Simulation summary

gadolinium terbium silver telluride (GdTbAg2Te4) (space group Cmm2) by r2SCAN+rVV10 -> effective hole mass along the crystallographic c axis 0.36 mₑ, a-axis hole mass mh,a 0.51 mₑ, hole eff. mass (b direction) 0.52 mₑ
silver copper magnesium fluoride (AgCuMgF6) (space group P-31c) by r2SCAN -> splitting between the top valence band and the next same-spin band 0.03 eV
SrMgPd2In4 (space group Amm2) by r2SCAN (remark: metallic, and in good metals electrons carry most of the heat) -> Pugh's ductility index (B/G) 2.35, speed of longitudinal sound waves 3.82 km/s, sound velocity vT (shear mode) 1.99 km/s, Debye sound velocity vD 2.23 km/s, T_Debye 234 K, lower limit of lattice thermal conductivity 0.54 W m⁻¹ K⁻¹
MnP2S6 (space group R3) by r2SCAN+rVV10 -> Pugh's ductility index (B/G) 1.55, speed of longitudinal sound waves 4.25 km/s, sound velocity vT (shear mode) 2.50 km/s, Debye sound velocity vD 2.77 km/s, T_Debye 300 K, lower limit of lattice thermal conductivity 0.68 W m⁻¹ K⁻¹
Ca2Pd4Ge3Bi (space group P-4m2) by r2SCAN -> average volume per atom 20.2 Å³ per atom
sanguite (KCuCl3) (space group P21/c) by r2SCAN+U+rVV10 -> distance to the convex hull 23 meV atom⁻¹, volumetric mass density 2.86 g/cm3 [expt.: density 2.86 g/cm³ (monoclinic)]
Ca2MnAsO6 (space group P21/m) by r2SCAN+U -> single-crystal elastic constant C44 121 GPa, single-crystal elastic constant C55 60.2 GPa, single-crystal elastic constant C66 91.3 GPa, single-crystal elastic constant C15 16.9 GPa, single-crystal elastic constant C25 9.8 GPa, single-crystal elastic constant C35 26.6 GPa
strontium iron nitride (SrFeN2) (space group P-1) by r2SCAN -> theoretical smallest direct band-gap energy Eg,dir 0.42 eV